| compound | symmetry | system | theory | density of states within about 0.2 eV of the Fermi level [states/eV per atom] |
|---|---|---|---|---|
| tantalum carbide | - | (001) slab, about 11 Å thick | r²SCAN | 0.323 |
| rhombohedral Al4CoRu | No. 166 | (11-20) face, 8.1 Å film | GGA-PBE | 0.628 |